{"formula": "thortveitite-type magnesium pyroarsenate", "case": "+1% uniaxial strain along [100]", "xc": "PBE", "energy relative to the unstrained cell [meV/atom]": 0.277, "uniaxial stress, positive in tension [GPa]": 0.928}
{"formula": "B2GeO6Pb", "sg": "No. 148", "case": "-1.5% biaxial strain in the (0001) plane", "xc": "PBE", "energy relative to the unstrained cell [meV/atom]": 4.356, "mean in-plane stress, positive in tension [GPa]": -3.886}
{"formula": "cobalt tantalate (CoTa2O6)", "sg": "No. 12", "case": "-2.4% biaxial strain in the (001) plane", "xc": "CHGNet 0.3.0 (machine-learned potential)", "energy relative to the unstrained cell [meV/atom]": 8.959, "mean in-plane stress, positive in tension [GPa]": -4.699}
{"formula": "ordered Ge0.625Si0.375", "sg": "No. 156", "case": "+2.4% biaxial strain in the (0001) plane, other dimensions held", "xc": "GFN1-xTB (tight binding)", "energy relative to the unstrained cell [meV/atom]": 13.94, "mean in-plane stress, positive in tension [GPa]": 3.692}